Calculated properties

Crystal	Space group	System	Theory	Remark	Mean F–Ga distance (defect F to 2 Ga neighbours) [Å]
wurtzite GaN	P63mc	Ca on Ga's site next to interstitial F, charge -2, Cs symmetry	HSE06 at r2SCAN's lattice	further local modes may be missing	2.000